{"compound": "Al2In2S5O", "space_group": "C2", "system": "(1 0 0) facet, 9.1 Å thick film", "method": "GGA-PBEsol", "average distance from each atom to its closest neighbor [Å]": 2.194, "vertical distance between the film's topmost and bottommost nuclei [Å]": 7.638, "shortest nearest-neighbor distance [Å]": 1.880}
{"compound": "Nb2TaCN2", "space_group": "Immm", "system": "(0 0 1) facet, 9.5 Å thick film", "method": "GGA-PBE", "average distance from each atom to its closest neighbor [Å]": 2.131, "vertical distance between the film's topmost and bottommost nuclei [Å]": 7.718, "shortest nearest-neighbor distance [Å]": 2.066}
{"compound": "WCo", "space_group": "P-6m2", "system": "(11-20) surface, 4.0 Å film", "method": "GGA-PBEsol", "average distance from each atom to its closest neighbor [Å]": 2.442, "vertical distance between the film's topmost and bottommost nuclei [Å]": 2.467, "shortest nearest-neighbor distance [Å]": 2.341}
{"compound": "tetragonal TiSrO3", "system": "(1 0 0) facet, 5.5 Å thick film", "method": "GGA-PBEsol", "average distance from each atom to its closest neighbor [Å]": 1.956, "vertical distance between the film's topmost and bottommost nuclei [Å]": 4.651, "shortest nearest-neighbor distance [Å]": 1.768}
{"compound": "Sr3P4", "space_group": "Fdd2", "system": "(010) surface, 12.9 Å film", "method": "r²SCAN", "average distance from each atom to its closest neighbor [Å]": 2.581, "vertical distance between the film's topmost and bottommost nuclei [Å]": 11.41, "shortest nearest-neighbor distance [Å]": 2.219}
{"compound": "NiPtGe2", "space_group": "Pmn21", "system": "(1 0 0) facet, 5.4 Å thick film", "method": "r²SCAN", "average distance from each atom to its closest neighbor [Å]": 2.369, "vertical distance between the film's topmost and bottommost nuclei [Å]": 3.616, "shortest nearest-neighbor distance [Å]": 2.298}
{"compound": "Sn2V", "space_group": "Fddd", "system": "(0 1 0) facet, 9.5 Å thick film", "method": "GGA-PBE", "average distance from each atom to its closest neighbor [Å]": 2.653, "vertical distance between the film's topmost and bottommost nuclei [Å]": 8.391, "shortest nearest-neighbor distance [Å]": 2.426}
{"compound": "IrNbTa2", "space_group": "Fm-3m", "system": "(1 1 0) facet, 4.5 Å thick film", "method": "r²SCAN", "average distance from each atom to its closest neighbor [Å]": 2.645, "vertical distance between the film's topmost and bottommost nuclei [Å]": 2.376, "shortest nearest-neighbor distance [Å]": 2.621}
{"compound": "rutile-type WO2", "system": "(0 0 1) facet, 6.7 Å thick film", "method": "GGA-PBEsol", "average distance from each atom to its closest neighbor [Å]": 1.929, "vertical distance between the film's topmost and bottommost nuclei [Å]": 5.164, "shortest nearest-neighbor distance [Å]": 1.900}
{"compound": "A-type Ce2O3", "system": "(0001) facet, 17.8 Å thick film", "method": "GGA-PBEsol", "average distance from each atom to its closest neighbor [Å]": 2.356, "vertical distance between the film's topmost and bottommost nuclei [Å]": 16.12, "shortest nearest-neighbor distance [Å]": 2.290}
{"compound": "CuPt-ordered InAlP2", "space_group": "R3m", "system": "(11-20) surface, 8.0 Å film", "method": "GGA-PBEsol", "average distance from each atom to its closest neighbor [Å]": 2.388, "vertical distance between the film's topmost and bottommost nuclei [Å]": 6.761, "shortest nearest-neighbor distance [Å]": 2.334}
{"compound": "c-BN", "system": "(1 1 0) facet, 12.8 Å thick film", "method": "GGA-PBE", "average distance from each atom to its closest neighbor [Å]": 1.537, "vertical distance between the film's topmost and bottommost nuclei [Å]": 11.52, "shortest nearest-neighbor distance [Å]": 1.459}
{"compound": "LaI", "space_group": "P63/mmc", "system": "(11-20) surface, 9.9 Å film", "method": "GGA-PBE", "average distance from each atom to its closest neighbor [Å]": 3.261, "vertical distance between the film's topmost and bottommost nuclei [Å]": 8.440, "shortest nearest-neighbor distance [Å]": 3.157}
{"compound": "Zn2PBr", "space_group": "R3m", "system": "sheet, 4 layers", "method": "PBE+D3(BJ)", "average distance from each atom to its closest neighbor [Å]": 2.363, "thickness between the outermost atoms [Å]": 24.02, "mean layer spacing [Å]": 6.793}
{"compound": "LaSi2NbO8", "space_group": "I-4m2", "system": "(100) surface, 10.3 Å film", "method": "GGA-PBEsol", "average distance from each atom to its closest neighbor [Å]": 1.730, "vertical distance between the film's topmost and bottommost nuclei [Å]": 9.217, "shortest nearest-neighbor distance [Å]": 1.593}
{"compound": "Sn2CdAu", "system": "(10-10) film, around 12 Å in thickness, indices relative to the ordered structure's axes, outermost Sn exchanged for Si", "method": "GGA-PBEsol", "average distance from each atom to its closest neighbor [Å]": 2.717, "thickness between the outermost atoms [Å]": 9.220, "nearest-neighbour distance from a substitution site to the rest of the slab [Å]": 2.514}
{"compound": "Al3Cu2", "space_group": "Immm", "system": "(0 0 1) facet, 20.8 Å thick film", "method": "GGA-PBEsol", "average distance from each atom to its closest neighbor [Å]": 2.630, "vertical distance between the film's topmost and bottommost nuclei [Å]": 19.47, "shortest nearest-neighbor distance [Å]": 2.608}
{"compound": "AlB2-type CaGa2", "space_group": "P6/mmm", "system": "(11-20) surface, 8.6 Å film", "method": "GGA-PBE", "average distance from each atom to its closest neighbor [Å]": 2.796, "vertical distance between the film's topmost and bottommost nuclei [Å]": 6.857, "shortest nearest-neighbor distance [Å]": 2.532}
{"compound": "TiS", "space_group": "P-6m2", "system": "(11-20) facet, 8.1 Å thick film", "method": "GGA-PBEsol", "average distance from each atom to its closest neighbor [Å]": 2.402, "vertical distance between the film's topmost and bottommost nuclei [Å]": 6.745, "shortest nearest-neighbor distance [Å]": 2.377}
{"compound": "Zn2CdSe3", "space_group": "P3m1", "system": "(11-20) facet, 4.2 Å thick film", "method": "GGA-PBE", "average distance from each atom to its closest neighbor [Å]": 2.439, "vertical distance between the film's topmost and bottommost nuclei [Å]": 2.775, "shortest nearest-neighbor distance [Å]": 2.397}
{"compound": "MoTi", "system": "(001) film, ~10 Å slab cut parallel to {211} of the cubic parent structure, with Hf occupying the outermost Ti sites", "method": "GGA-PBE", "average distance from each atom to its closest neighbor [Å]": 2.666, "thickness between the outermost atoms [Å]": 8.954, "nearest-neighbour distance from a substitution site to the rest of the slab [Å]": 2.670}
{"compound": "face-centered tetragonal In", "system": "(1 0 0) facet, 11.5 Å thick film", "method": "r²SCAN", "average distance from each atom to its closest neighbor [Å]": 3.236, "vertical distance between the film's topmost and bottommost nuclei [Å]": 9.500, "shortest nearest-neighbor distance [Å]": 3.220}
{"compound": "Sr2PdZnSi6", "space_group": "Cm", "system": "(010) surface, 8.8 Å film", "method": "GGA-PBE", "average distance from each atom to its closest neighbor [Å]": 2.599, "vertical distance between the film's topmost and bottommost nuclei [Å]": 6.711, "shortest nearest-neighbor distance [Å]": 2.363}
{"compound": "CuCoSi2", "space_group": "Pmn21", "system": "(0 1 0) facet, 15.6 Å thick film", "method": "GGA-PBE", "average distance from each atom to its closest neighbor [Å]": 2.309, "vertical distance between the film's topmost and bottommost nuclei [Å]": 14.41, "shortest nearest-neighbor distance [Å]": 2.248}
{"compound": "PtTaHfSe6", "space_group": "Cm", "system": "sheet, thickness 1 layer", "method": "PBE+D3(BJ)", "average distance from each atom to its closest neighbor [Å]": 2.549, "thickness between the outermost atoms [Å]": 3.332, "cell parameter a [Å]": 3.636, "unit cell dimension b [Å]": 18.47}
{"compound": "ordered GaTe0.5Se0.5", "space_group": "R3m", "system": "sheet, 3L", "method": "PBE+D3(BJ)", "average distance from each atom to its closest neighbor [Å]": 2.513, "thickness between the outermost atoms [Å]": 21.12, "mean layer spacing [Å]": 8.111}
{"compound": "awaruite (FeNi3)", "system": "(1 1 1) facet, 6.0 Å thick film", "method": "GGA-PBEsol", "average distance from each atom to its closest neighbor [Å]": 2.435, "vertical distance between the film's topmost and bottommost nuclei [Å]": 3.985, "shortest nearest-neighbor distance [Å]": 2.429}
{"compound": "VO2", "space_group": "Pnma", "system": "(0 0 1) facet, 4.2 Å thick film", "method": "GGA-PBEsol", "average distance from each atom to its closest neighbor [Å]": 1.819, "vertical distance between the film's topmost and bottommost nuclei [Å]": 2.772, "shortest nearest-neighbor distance [Å]": 1.756}
{"compound": "ordered GeS0.2Te0.8", "space_group": "Cm", "system": "(0 1 0) facet, 6.2 Å thick film", "method": "GGA-PBE", "average distance from each atom to its closest neighbor [Å]": 2.613, "vertical distance between the film's topmost and bottommost nuclei [Å]": 4.188, "shortest nearest-neighbor distance [Å]": 2.238}
{"compound": "NbNaO3", "space_group": "R3c", "system": "(11-20) facet, 8.2 Å thick film", "method": "r²SCAN", "average distance from each atom to its closest neighbor [Å]": 1.941, "vertical distance between the film's topmost and bottommost nuclei [Å]": 8.887, "shortest nearest-neighbor distance [Å]": 1.729}
{"compound": "ordered AlP0.4As0.6", "space_group": "I-4m2", "system": "(1 0 0) facet, 7.9 Å thick film", "method": "r²SCAN", "average distance from each atom to its closest neighbor [Å]": 2.374, "vertical distance between the film's topmost and bottommost nuclei [Å]": 6.680, "shortest nearest-neighbor distance [Å]": 2.330}
{"compound": "AlGaIn3Sb5", "space_group": "R3m", "system": "(11-20) facet, 6.8 Å thick film", "method": "r²SCAN", "average distance from each atom to its closest neighbor [Å]": 2.743, "vertical distance between the film's topmost and bottommost nuclei [Å]": 5.234, "shortest nearest-neighbor distance [Å]": 2.631}